DFT results

Within RPA@PBEsol//r2SCAN+rVV10, HBr adsorbate on non-crystalline SiO2 with an areal density of 4.1 OH groups per nm² (undissociated, 0.69 molecules/nm²) (remark: not checked against measurements; one small patch, and a learned potential made the glass; the surface is metastable, as it has a lower form) is found to have a binding energy to the surface (negative if bound) of -0.26 eV.
Within rev-vdW-DF2//r2SCAN+rVV10, MeSO3H adsorbed on Si(100)-(2×1), with one OH and one H on each dimer, and every OH on the same side of the row (undissociated, 0.85 molecules/nm²) (remark: not checked against measurements; at best metastable, as a reacted form is lower in r2SCAN+rVV10) is found to have a binding energy to the surface (negative if bound) of -0.88 eV.
AlMe2(OiPr) adsorbed on hydroxylated α-Al2O3(0001), with 15.3 bridging OH per nm² (undissociated, 0.73 molecules/nm²) was studied in rev-vdW-DF2//r2SCAN+rVV10 (remark: not checked against measurements; counts from the monomer, though the vapour can be largely dimers), where its binding energy to the surface (negative if bound) equals -2.01 eV.
Within HSE06-D3//r2SCAN+rVV10, SiH3(NiPr2) on clean monoclinic HfO2(-111) (undissociated, 0.76 molecules/nm²) (remark: not checked against measurements; at best metastable, as a reacted form is lower in r2SCAN+rVV10) is found to have a binding energy to the surface (negative if bound) of -1.55 eV.